DFT results

1. wurtzite GaN, lithium-on-gallium substitution complexed with a germanium-on-gallium substitution, charge 0, spin 1/2, about Cs symmetry, nucleus: Ga with 4 N at 1.93 to 1.95 Å, 1.94 Å from the atom with the most spin: hybrid DFT (HSE06) (remark: the isotropic part lacks core polarization) A_iso(⁶⁹Ga) -96.3 MHz, axial hyperfine coupling constant b of ⁶⁹Ga (with A∥ = a + 2b) -0.72 MHz